Simulation summary

We ran harmonic transition-state theory on r2SCAN+rVV10//rev-vdW-DF2 on the reaction Ru(Me-amd)* + O* → Ru(CH3NC(CH2)NCH3)* + OH* on Ru(10-11) (Me-amd: N,N'-dimethylacetamidinate) (remark: the same calculation in rev-vdW-DF2 missed its lab check on barriers; the barrier may be too low, as DFT didn't follow the whole path) and found that its log10 of the site-normalized forward rate constant in s⁻¹ at unit coverages, 200 °C is 2.5, its log10 of the site-normalized forward rate constant in s⁻¹ at unit coverages, 300 °C is 4.3, its log10 of the site-normalized forward rate constant in s⁻¹ at unit coverages, 400 °C is 5.6 and its base-10 logarithm of the per-site reverse rate constant in s⁻¹ at 300 °C and unit coverages is 5.8.
We ran harmonic transition-state theory on r2SCAN+rVV10//rev-vdW-DF2 on the reaction N2H4* + Cl* → NH2NH* + HCl* on the Mo(321) surface (remark: the same calculation in rev-vdW-DF2 missed its lab check on barriers; only an estimate, as no saddle converged) and found that its log10 of the site-normalized forward rate constant in s⁻¹ at unit coverages, 200 °C is -8.6, its log10 of the site-normalized forward rate constant in s⁻¹ at unit coverages, 300 °C is -4.7, its log10 of the site-normalized forward rate constant in s⁻¹ at unit coverages, 400 °C is -1.9 and its base-10 logarithm of the per-site reverse rate constant in s⁻¹ at 300 °C and unit coverages is 9.3.
When the reaction Rh(acac)(cod)* → Rh(acac)* + cod* on Rh(211) precovered with 11.2 H per nm² (1.78 nm² cell, acac: acetylacetonate, cod: 1,5-cyclooctadiene) is calculated with harmonic transition-state theory on rev-vdW-DF2 (remark: this method missed its lab check on clean surfaces' barriers; a lower path may have been missed; only an estimate, as no saddle converged; may be too fast, as any rise to the separated fragments isn't counted), the log10 of the forward rate coefficient in s⁻¹ at 200 °C is 5.1, the log10 of the forward rate coefficient in s⁻¹ at 300 °C is 6.5, the log10 of the forward rate coefficient in s⁻¹ at 400 °C is 7.4 and the log₁₀ of the reaction probability per gas-surface collision at 300 °C, without blocking by the layer is 0.0.